Task: estimate the r2SCAN on r2SCAN+rVV10 geometries result for one Ar atom in amorphous SiCN:H dielectric whose H atomic fraction is 39% (represented by Si36N22C28H54) (lowest-energy site in one cell, centered 2.36 Å from the nearest atom of the pristine glass, shortest contact Ar–H 2.39 Å) (remark: not checked against measurements; the glass is a bond-switching model).
Answer: insertion energy (from the gas phase, negative when bound) 0.10 eV

Task: estimate the r2SCAN+rVV10 result for the reaction Si-C + H2O → Si-OH + H-C of one molecule with one Si-C bond in amorphous SiOCN with 11 at.% H (Si40O40N18C10H14 model) (at one 1.98 Å bond picked for a low transition state and for a low product, with the attacked Si bonded to 2 O, 1 N and 1 C, and the leaving C to 2 H and 2 Si at angles of 97°, 109° and 140° to the bond) (remark: this method missed its lab check on reaction energies; the glass is a bond-switching model).
Answer: energy change on reaction, starting from the free gas and the gas-free glass (negative when favoured) -3.09 eV

Task: estimate the DFT-r2SCAN result for the asymmetric 43.2° grain boundary (5 -8 4)/(-10 -2 1) (Σ35) in bcc Mo (remark: not checked against measurements).
Answer: interfacial energy of the grain boundary 2.04 J/m²

Task: estimate the r2SCAN+rVV10 result for CHF3 adsorbed on 4H-SiC(0001) with monolayer OH termination of the top Si atoms (molecular adsorption, coverage 1.02 nm⁻²) (remark: an idealized termination).
Answer: minimum nonbonded H(ads)···O(surf) distance 2.26 angstrom, largest change in C-F bond length on adsorption 0.008 angstrom and largest change in C-H bond length on adsorption 0.000 angstrom

Q: What does PBE0-D3(BJ) give for the gas-phase reaction ScCl2(NMe2) → ScCl2 + NMe2?
A: The Sc-N bond distance to the departing ligand in the reactant complex is 1.937 angstrom, the Wiberg-Mayer bond order to the leaving group (total) is 1.06, the relaxed force constant of the cleaved bond, before cleavage is 315 N/m, the atoms-in-molecules (AIM) charge on the leaving ligand in the reactant is -0.53 e and the vertical electronic dissociation energy (unrelaxed fragments) is 377 kJ/mol.

Q: What does DFT-HSE06 give for t-phase HfO2 (space group P42/nmc) with 3.12 cation% Si (fully relaxed, single Hf31SiO64 SQS) (remark: not checked against measurements; the tetragonal cell is distorted, and is tetragonal only on average)?
A: The calculated E_gap (counting any defect levels) is 6.11 eV.

Task: estimate the DFT-r2SCAN result for near-interface regular oxygen atom, a-HfO2 on a-In3GaZn2O8 (4.0 Å into the amorphous In3GaZn2O8 from interface 1, total charge +1, reaction: O-H → H on another O, sought towards the channel's middle) (remark: one path at one site in one model; the products have a lower arrangement; not checked against measurements).
Answer: reverse barrier 0.44 eV and energy of the final state relative to the initial state -0.22 eV

Q: What does LAK give for IrTa [Pmma, No. 51] (relaxed using the r2SCAN functional, b the shortest axis and a the longest)?
A: The specific Sharvin conductance, (001) plane is 0.699 ×10¹⁵ S/m², the specific Sharvin conductance, (100) plane is 0.639 ×10¹⁵ S/m², the specific Sharvin conductance, (010) plane is 0.975 ×10¹⁵ S/m², the specific Sharvin conductance, (110) plane is 0.973 ×10¹⁵ S/m², the specific Sharvin conductance, (101) plane is 0.703 ×10¹⁵ S/m² and the specific Sharvin conductance, (011) plane is 0.967 ×10¹⁵ S/m².

Q: What does DFT-HSE06 give for yttrium atom replacing tungsten in a free-standing 2H-WS2 monolayer (remark: such sites, shapes and spins missed their lab check)?
A: The minimum Y–S distance for defect charge -1 is 2.60 angstrom, the q_Bader(Y), charge state -1 is 1.77 e, the M_tot (spin only, q = -2) is 1 Bohr magnetons, the minimum Y–S distance for defect charge -2 is 2.60 angstrom and the q_Bader(Y), charge state -2 is 1.74 e.

Task: estimate the CCSD(T)//ωB97X-D3(BJ) result for the gas-phase dissociative electron attachment e⁻ + SiH2(SMe) → SiH2 + SMe⁻ (remark: not checked against measurements).
Answer: thermochemical threshold at 0 K 0.88 eV

Q: What does DD-PBE0 give for the V_O-2H complex in a-InZnO with In:Zn = 1:2 (EF = E_CBM, μ referenced to ½O2 and ½H2) (remark: a learned potential made the glass; not checked against measurements)?
A: The standard deviation of the formation energy over sites, charge state +2 is 0.29 eV and the standard deviation of the formation energy over sites, charge state 0 is 0.57 eV.

Task: estimate the DFT-r2SCAN result for Cl substituting for Al at the Σ3 (112)[1-10] symmetric tilt grain boundary in CsCl-type NiAl (substituting on the most open Al site, one solute atom per 0.80 nm²) (remark: not checked against measurements).
Answer: energy of the segregated solute minus that of the solute on a substitutional site in bulk NiAl -0.56 eV

Task: estimate the DFT-HSE06 result for a silicon vacancy close to the Si(001)/Si4O5N2 interface (5.0 Å into Si from interface 2, 4-fold Si-coordinated site) (remark: one site in one model; one charge is only metastable; a nearby site is lower; a lower state of another sort isn't counted; this method missed its lab check).
Answer: (+2/0) charge transition level above the Si VBM -0.17 eV, trap level depth Ec − Et for the +2/0 transition, relative to Ec of silicon 1.29 eV, (+2/0) charge transition level above the VBM of amorphous Si4O5N2 2.03 eV, (+2/0) charge transition level below the CBM of amorphous Si4O5N2 3.97 eV, (+1/0) charge transition level above the Si VBM -0.20 eV and trap level depth Ec − Et for the +1/0 transition, relative to Ec of silicon 1.33 eV

Q: What does HSE06 ΔSCF on r2SCAN+rVV10 geometries give for a Mo atom (in Cl2HMoO2; bonded to 2 O, H and 2 Cl, and to Ge of the surface) of reacted MoO2Cl2 (split into Cl2MoO (on Ge and H) and O (on Ge and Si)) on Si0.5Ge0.5(100), with OH on each dimer's Si and H on its Ge, on alternate sides of the row (coverage 0.82 per nm²) (remark: its lab check passed, but had no case like this; one random arrangement of the alloy; its calibration, in a metal, may not carry over; other products may be lower; less sure, as electrons probably drifted into a level that the hole pulls down; less sure for a transition metal in a compound)?
A: The Mo 3d5/2 core-level binding energy (CLBE, from the surface's pre-adsorption vacuum level, aligned to one measured peak) is 234.97 eV.

Q: What does scalar-relativistic LDA give for an isolated Ga⁰–Lu⁰ atom pair (spin-polarized (unrestricted), lowest state found) (remark: unlike r2SCAN's)?
A: The 2M_S at R = 0.9 Å is 0.00.

Q: What does DFT-r2SCAN give for tin at the hafnium position complexed with a vacancy on the oxygen sublattice (Sn_Hf–V_O) in monoclinic hafnia (net charge 0, at the O lattice position having 3 Hf atoms 2.04 to 2.14 Å away)?
A: The q_Bader(Hf) for one atom 4.0 Å from the defect center is 2.65 e, the q_Bader(Hf) for one atom 4.3 Å from the defect center is 2.65 e and the q_Bader(O) for one atom 4.9 Å from the defect center is -1.34 e.

Q: What does ωB97M-V//ωB97X-D3(BJ) give for the gas-phase unimolecular decomposition of the Co(CO)4 cation to the Co(CO)3 cation and neutral CO (remark: not checked against measurements; far from the other functionals; a ground state's spin is unsure)?
A: The energy of dissociation at 0 K is 0.91 eV.

Q: What does DFT-r2SCAN give for a Zn atom (bonded to 4 O; 3.29 Å from the defect) at interstitial H (charge +1; as a hydroxyl; nearest metals Ga at 2.3 Å, In at 2.8 Å, In at 2.9 Å, In at 3.2 Å and In at 3.3 Å) in amorphous InGaZnO4 with a low mass density of 5.53 g cm⁻³ (remark: such values missed their lab check; a learned potential made the glass)?
A: The C_Q (e²qQ/h) of ⁶⁷Zn is -22.9 MHz and the electric-field-gradient (EFG) asymmetry η is 0.85.

Q: What does r2SCAN ΔSCF on r2SCAN+rVV10 geometries give for a surface Si atom (bonded to O and 3 C; 1.4 Å below the surface's top heavy atom; one of 4 alike) of α-cristobalite SiO2(101) with 2.4 OSiMe3 and 2.4 OH per nm² (remark: its lab check passed, but had no case like this; one of several forms of this termination)?
A: The Si 2p3/2 CEBE (vs. vacuum, calibrated to one measured line) is 105.70 eV, the Si 2p3/2 core-level shift with respect to the substrate line is -2.14 eV, the Si 2p3/2 core-level shift excluding final-state screening, relative to the same line of the substrate is -1.86 eV and the final-state (screening) contribution to the Si 2p3/2 binding energy shift from the substrate line is -0.28 eV.

Q: What does scalar-relativistic LDA give for an isolated I⁰–Tl⁰ atom pair (lowest state found, referenced to the free atoms) (remark: not checked against measurements)?
A: The interaction energy at a separation of 0.4 Å is 9095.4 eV, the interaction energy at a separation of 0.45 Å is 6385.0 eV, the interaction energy at a separation of 0.5 Å is 4641.2 eV, the interaction energy at a separation of 0.6 Å is 2608.1 eV, the interaction energy at a separation of 0.7 Å is 1516.1 eV and the interaction energy at a separation of 0.8 Å is 921.4 eV.

Q: What does PBE0-D3(BJ)//ωB97X-D3(BJ) give for the gas-phase dissociative electron attachment e⁻ + Hhfac → hfac + H⁻ (parent molecule: hexafluoroacetylacetone (enol), hfac: the neutral radical of the hexafluoroacetylacetonato ligand) (remark: not checked against measurements)?
A: The thermochemical threshold at 0 K is 3.56 eV.

Task: estimate the harmonic transition-state theory on optB88-vdW//rev-vdW-DF2 result for the reaction C2* → 2 C* on Co/Si-terminated CoSi(100) precovered with 15.4 Si per nm² (in-plane cell area 1.17 nm²) (remark: the same calculation in rev-vdW-DF2 missed its lab check on clean surfaces' barriers; the surface itself rearranges; the layer rearranges into a higher form than its reference, and a lower one may exist).
Answer: log10(kf/s⁻¹) at 200 °C 1.5, log10(kf/s⁻¹) at 300 °C 3.5, log10(kf/s⁻¹) at 400 °C 5.0 and log10(k_rev/s⁻¹) at 300 °C, per site at unit coverages -3.1

Q: What does CCSD(T)//PBE0-D3(BJ) give for the gas-phase reaction GeMe3(NiPr2) → GeMe3(NHiPr) + propene (remark: not checked against measurements)?
A: The one-step enthalpic barrier at 298 K is 262.9 kJ/mol.

Q: What does DFT-r2SCAN give for an O atom (bonded to 3 In and 1 Ga; 2.97 Å from the defect) at an O vacancy holding two H (charge 0; as two H on metals; the missing O was bonded to 2 In and 2 Zn; nearest metals Zn at 1.9 Å, In at 2.2 Å, Zn at 2.5 Å, In at 2.5 Å and Zn at 3.0 Å) in amorphous 3:1:1 indium-gallium-zinc oxide (remark: not checked against measurements; a learned potential made the glass; with the core hole its sign may differ)?
A: The ΔEB(O 1s, initial state) with respect to the pristine-film O average is -0.08 eV and the initial-state oxygen 1s core-electron binding energy minus that of the same atom without the defect is 0.06 eV.

Task: estimate the rev-vdW-DF2 result for the reaction Mo((CH3)3CN)2(N(CH3)2)2* → Mo((CH3)3CN)2(CH3NCH2)(N(CH3)2)* + H* on Si-terminated tetragonal MoSi2(112) (remark: the surface itself rearranges; the barrier may be far too high, as the path may not begin at the reactant's lowest pose).
Answer: transition-state C–H bond length for the bond being broken 1.62 angstrom, ν‡ (magnitude of the imaginary frequency, fixed slab) 656 1/cm, net charge on the adsorbate at the saddle point (Bader partitioning) -2.06 e and zero-point energy contribution to the forward activation barrier -0.10 eV

Task: estimate the DFT-r2SCAN result for brittle cleavage parallel to the (311) crystallographic plane of Al (aluminum) [Fm-3m, No. 225] (interlayer spacing 1.20 Å at the cleavage plane).
Answer: decohesion energy without relaxation at a separation of 0.15 Å beyond the equilibrium interplanar spacing 0.061 J/m², decohesion energy without relaxation at a separation of 0.3 Å beyond the equilibrium interplanar spacing 0.212 J/m², decohesion energy without relaxation at a separation of 0.45 Å beyond the equilibrium interplanar spacing 0.412 J/m², decohesion energy without relaxation at a separation of 0.6 Å beyond the equilibrium interplanar spacing 0.634 J/m², decohesion energy without relaxation at a separation of 0.8 Å beyond the equilibrium interplanar spacing 0.924 J/m² and decohesion energy without relaxation at a separation of 1.05 Å beyond the equilibrium interplanar spacing 1.237 J/m²

Task: estimate the rev-vdW-DF2 result for dissociation of adsorbed SiHCl into SiH* and Cl* on Si-terminated NiSi2(111) (remark: not checked against measurements).
Answer: reaction energy with each species adsorbed separately -0.26 eV

Q: What does HSE06-D3//r2SCAN+rVV10 give for SiCl4 on the fluorinated rutile TiO2(110) surface carrying 5.2 terminal and 5.2 bridging F atoms per nm² (molecular adsorption, coverage 0.87 nm⁻²) (remark: not checked against measurements; depends on the slab's thickness; the surface is metastable, as it has a lower form)?
A: The adsorption energy E_ads (negative = exothermic) is -0.53 eV.

Q: What does r2SCAN-D4//ωB97X-D3(BJ) give for the gas-phase reaction MoOCl4 + cyclo[OSiH2OSiH2] → MoO(OSiH2OSiH2Cl)Cl3 (second reactant: a molecular model of a siloxane ring of two Si; surface modeled: silica) (remark: not checked against measurements)?
A: The activation enthalpy at 298 K relative to the separated reactants on the singlet surface is -24.9 kJ/mol.

Q: What does LAK give for rock-salt yttrium antimonide (at the r2SCAN equilibrium geometry) (remark: without dispersion, so weakly bound layers or chains may lie too far apart)?
A: The resistivity–mean free path product, constant-λ approximation is 75.2 ×10⁻¹⁶ Ω m².

Q: What does r2SCAN + T-matrix and Boltzmann transport give for silicon at the antimony position (Si_Sb) in AlSb (aluminum antimonide) (q = -1, no scattering by free electrons or holes) (remark: this method missed its lab check on dopants that give free carriers; the defect's scattering is probably a little low)?
A: The critical defect density nc for a 10% loss of lattice thermal conductivity (LTC) at 300 K is 5.1e+18 per cm³ and the critical defect density nc for a 50% loss of lattice thermal conductivity (LTC) at 300 K is 1.1e+20 per cm³.

Q: What does ωB97X-D3(BJ) give for the transition state of the gas-phase reaction HfCpCl3 + HOSiH2OSiH2OH → Hf(OSiH2OSiH2OH)Cl3 + CpH (singlet path, step 2 of 2; path: direct proton transfer from the second OH; second reactant: a molecular model of a pair of neighbouring silanols; surface modeled: silica)?
A: The interatomic distance R(Hf-C) for the bond cleaved during the reaction is 2.83 angstrom, the Mayer bond order (MBO) of the Hf–C bond cleaved during the reaction is 0.39, the H-O distance (shorter bond that the reaction breaks) is 1.23 Å, the H-O Mayer bond order (shorter bond that the reaction breaks) is 0.42, the H-O distance (longer bond that the reaction breaks) is 2.66 Å and the H-O Mayer bond order (longer bond that the reaction breaks) is 0.00.